Simulation summary

We ran r²SCAN + T-matrix and Boltzmann transport on a Li_{C} center in 4H-SiC (4H structure, lithium shifted off the quasicubic carbon site to an interstitial-like position next to the vacancy, 1×10²⁰ defects per cm³ in the +3 charge state, ignoring scattering by free carriers) (remark: this method missed its lab check on dopants that give free carriers; the defect's scattering is probably a little low) and found that its mean phonon-defect scattering rate from the force-constant change alone (2 THz) is 0.61 ns⁻¹, its mean phonon-defect scattering rate from the force-constant change alone (3 THz) is 27 ns⁻¹, its mean phonon-defect scattering rate from the force-constant change alone (4 THz) is 34 ns⁻¹, its mean phonon-defect scattering rate from the force-constant change alone (6 THz) is 220 ns⁻¹, its mean phonon-defect scattering rate from the force-constant change alone (8 THz) is 120 ns⁻¹ and its mean phonon-defect scattering rate from the force-constant change alone (12 THz) is 150 ns⁻¹.
When a Zn atom (bonded to 4 O; 3.37 Å from the defect) at an O vacancy holding one H (charge +1; as H on metal; the missing O was bonded to 3 Ga; nearest metals Ga at 1.7 Å, Ga at 2.7 Å, Zn at 3.2 Å, Ga at 3.3 Å and Zn at 3.5 Å) in amorphous In-Ga-Zn-O (In:Ga:Zn = 1:2:1) is calculated with DFT-r2SCAN (remark: not checked against measurements; a learned potential made the glass; without the cell's charged background, about 0.2 eV higher per unit of positive charge; with the core hole its sign may differ), the initial-state Zn 1s binding-energy shift (relative to its element's mean in the defect-free film) is 0.54 eV and the initial-state Zn 1s binding-energy shift (relative to the same atom without the defect) is 0.38 eV.